Computed values

| Crystal | Space group | Case | Method | Result | lab value |
|---|---|---|---|---|---|
| NbAu4 | Fmmm | - | DFT (r2SCAN) | density 16.70 g/cm^3; mean NN distance 2.890 Å; mean bond length at the Nb site for 12-fold coordination 2.887 Å | - |
| monoclinic Bi$_2$Ag$_2$SeTe$_3$ | C2/m, No. 12 | - | DFT (r2SCAN) | density 7.914 g/cm^3; mean NN distance 2.913 Å; lattice parameter a 14.49 Å; b-axis length 4.397 Å; c 7.369 Å; lattice parameter β (conventional cell) 101.7 degrees | - |
| Sn2C3Si3 | Cmm2 | - | DFT-PBEsol | density 4.783 g/cm^3; mean NN distance 1.870 Å; lattice parameter a 5.691 Å; b-axis length 6.759 Å; c 6.456 Å; average distance from the C site to its 4 nearest neighbors 1.907 Å | - |
| Cd2Zn3SSe4 | Cm | - | hybrid DFT (HSE06) | density 5.182 g/cm^3; mean NN distance 2.462 Å; lattice parameter a 21.31 Å; b-axis length 4.106 Å; c 5.853 Å; lattice parameter β (conventional cell) 105.9 degrees | - |
| orthorhombic ordered Mo$_{0.25}$W$_{0.75}$Ge$_2$ | Immm, No. 71 | - | DFT (r2SCAN) | density 11.29 g/cm^3; mean NN distance 2.665 Å; lattice parameter a 4.700 Å; b-axis length 8.180 Å; c 9.399 Å; mean bond length at the W site for 10-fold coordination 2.712 Å | - |
| CuInSn | Ima2 | - | DFT (r2SCAN) | density 8.207 g/cm^3; mean NN distance 2.788 Å; lattice parameter a 5.414 Å; b-axis length 6.635 Å; c 6.693 Å; average distance from the Cu site to its 10 nearest neighbors 2.811 Å | - |
| trigonal MoHf$_2$ | P$\bar{3}$m1, No. 164 | - | DFT-PBEsol | density 13.29 g/cm^3; mean NN distance 2.846 Å; lattice parameter a 4.696 Å; c 5.927 Å; average distance from the Hf site to its 8 nearest neighbors 2.921 Å | - |
| TiCu2Ga | Fm-3m | - | DFT (r2SCAN) | density 7.666 g/cm^3; mean NN distance 2.582 Å; lattice parameter a 5.963 Å; average distance from the Ga site to its 8 nearest neighbors 2.582 Å | - |
| hexagonal PtZrGe | P$\bar{6}$2m, No. 189 | - | DFT (r2SCAN) | density 11.54 g/cm^3; mean NN distance 2.626 Å; lattice parameter a 6.746 Å; c 3.932 Å; average distance from the Pt site to its 12 nearest neighbors 2.905 Å | - |
| InAlGa2O6 | Cm | - | hybrid DFT (HSE06) | density 5.669 g/cm^3; mean NN distance 1.876 Å; lattice parameter a 12.43 Å; b-axis length 3.091 Å; c 5.913 Å; lattice parameter β (conventional cell) 103.3 degrees | - |
| monoclinic NbAl$_2$KO$_6$ | C2/m, No. 12 | - | DFT (r2SCAN) | density 4.012 g/cm^3; mean NN distance 1.933 Å; lattice parameter a 13.98 Å; b-axis length 5.197 Å; c 7.144 Å; lattice parameter β (conventional cell) 115.9 degrees | - |
| monoclinic ordered Hf$_{0.25}$Zr$_{0.75}$Ge | Cm, No. 8 | - | DFT (r2SCAN) | density 8.287 g/cm^3; mean NN distance 2.676 Å; lattice parameter a 7.617 Å; b-axis length 7.733 Å; c 5.399 Å; lattice parameter β (conventional cell) 110.6 degrees | - |
| orthorhombic ordered Ga$_{0.5}$Al$_{0.5}$As | Pmm2, No. 25 | - | DFT (r2SCAN) | density 4.487 g/cm^3; mean NN distance 2.454 Å; lattice parameter a 4.012 Å; b-axis length 12.03 Å; c 5.670 Å; average distance from the As site to its 4 nearest neighbors 2.456 Å | - |
| RbHS | I4/m | - | DFT (r2SCAN) | density 2.867 g/cm^3; mean NN distance 1.931 Å; lattice parameter a 7.922 Å; c 8.752 Å; average distance from the Rb site to its 4 nearest neighbors 3.080 Å | - |
| tetragonal Al$_2$GaLu$_2$N$_5$ | I$\bar{4}$m2, No. 119 | - | DFT (r2SCAN) | density 6.989 g/cm^3; mean NN distance 1.997 Å; lattice parameter a 3.326 Å; c 23.35 Å; average distance from the Lu site to its 4 nearest neighbors 2.159 Å | - |
| rhombohedral Pb$_2$RuSrO$_6$ | R$\bar{3}$, No. 148 | - | DFT (r2SCAN) | density 7.851 g/cm^3; mean NN distance 2.097 Å; lattice parameter a 6.136 Å; c 13.60 Å; average distance from the Sr site to its 6 nearest neighbors 2.471 Å | - |
| MgHg2ZnTe4 | Pmm2 | - | DFT (r2SCAN) | density 6.258 g/cm^3; mean NN distance 2.731 Å; lattice parameter a 4.550 Å; b-axis length 9.129 Å; c 6.396 Å; average distance from the Mg site to its 4 nearest neighbors 2.795 Å | - |
| tetragonal PtGe (platinum monogermanide) | P4/nmm, No. 129 | - | DFT (r2SCAN) | density 13.85 g/cm^3; mean NN distance 2.519 Å; lattice parameter a 3.567 Å; c 5.046 Å; average distance from the Pt site to its 10 nearest neighbors 2.790 Å | - |
| normal spinel magnesium aluminium oxide | - | +1.6% uniaxial strain along [110] | DFT (r2SCAN) | density 3.559 g/cm^3; mean NN distance 1.914 Å; d$_{min}$(Al–first shell) 1.908 Å; distance from Al to its farthest first-shell neighbor 1.929 Å; mean lateral strain ε$_{lat}$ -0.427 % | unstrained MgAl2O4 (Fd-3m): density = 3.6 g/cm³ |
| rhombohedral Ca$_3$SeO$_6$ | R$\bar{3}$, No. 148 | - | DFT-PBEsol | density 4.054 g/cm^3; mean NN distance 1.959 Å; lattice parameter a 5.632 Å; c 13.20 Å; Ca-site bond distance averaged over the first neighbor shell 2.539 Å | - |
| trigonal GaCsPH | P3m1, No. 156 | - | DFT (r2SCAN) | density 4.223 g/cm^3; mean NN distance 2.115 Å; lattice parameter a 3.999 Å; c 6.661 Å; average distance from the Cs site to its 3 nearest neighbors 2.795 Å | - |
| Ru5Ir | P-62m | - | DFT (r2SCAN) | density 14.19 g/cm^3; mean NN distance 2.648 Å; lattice parameter a 4.695 Å; c 4.276 Å; average distance from the Ir site to its 12 nearest neighbors 2.683 Å | - |
| triclinic WTeCl$_4$ | P$\bar{1}$, No. 2 | - | r²SCAN+D3(BJ) | density 4.527 g/cm^3; mean NN distance 2.328 Å; lattice parameter a 6.072 Å; b-axis length 7.125 Å; c 8.423 Å; Te-site bond distance averaged over the first neighbor shell 2.445 Å | - |
| cubic Ni$_4$ZrMg | F$\bar{4}$3m, No. 216 | - | DFT (r2SCAN) | density 7.390 g/cm^3; mean NN distance 2.533 Å; lattice parameter a 6.803 Å; average distance from the Zr site to its 16 nearest neighbors 2.853 Å | - |
| rhombohedral Y$_2$S$_3$ (diyttrium trisulfide) | R$\bar{3}$c, No. 167 | - | DFT (r2SCAN) | density 3.582 g/cm^3; mean NN distance 2.709 Å; lattice parameter a 6.895 Å; c 18.51 Å; average distance from the Y site to its 6 nearest neighbors 2.749 Å | Y2S3 (monoclinic, P21/m): density = 3.87 g/cm³ (theoretical density) |
| monoclinic Al$_2$Li$_2$Se$_3$Te | C2, No. 5 | - | DFT (r2SCAN) | density 3.616 g/cm^3; mean NN distance 2.466 Å; lattice parameter a 12.42 Å; b-axis length 5.949 Å; c 6.068 Å; lattice parameter β (conventional cell) 117.7 degrees | - |
| orthorhombic Al$_2$GaNAs$_2$ | Imm2, No. 44 | - | DFT (r2SCAN) | density 4.386 g/cm^3; mean NN distance 2.103 Å; lattice parameter a 3.750 Å; b-axis length 11.24 Å; c 5.165 Å; average distance from the N site to its 4 nearest neighbors 2.017 Å | - |
| tetragonal In$_4$LiF$_5$ | I4/m, No. 87 | - | DFT (r2SCAN) | density 5.585 g/cm^3; mean NN distance 2.220 Å; lattice parameter a 9.164 Å; c 3.974 Å; average distance from the In site to its 6 nearest neighbors 2.738 Å | - |
| TaNbCu3Ag3 | P4mm | - | DFT (r2SCAN) | density 10.80 g/cm^3; mean NN distance 2.631 Å; lattice parameter a 4.272 Å; c 6.642 Å; average distance from the Ag site to its 12 nearest neighbors 2.873 Å | - |
| B2 cobalt monoaluminide | - | - | DFT (r2SCAN) | density 6.354 g/cm^3; mean NN distance 2.443 Å; mean bond length at the Co site for 8-fold coordination 2.443 Å | density = 6.07 g/cm³ (pycnometric) |
| monoclinic Ga$_4$In$_2$N$_4$SbAs | C2, No. 5 | - | DFT (r2SCAN) | density 5.594 g/cm^3; mean NN distance 2.072 Å; lattice parameter a 4.504 Å; b-axis length 22.31 Å; c 4.504 Å; lattice parameter β (conventional cell) 92.90 degrees | - |
| FrCs2I3Br6 | No. 12 | - | DFT (r2SCAN) | density 4.528 g/cm^3; mean NN distance 2.989 Å; lattice parameter a 17.81 Å; b-axis length 6.617 Å; c 8.791 Å; lattice parameter β (conventional cell) 107.3 degrees | - |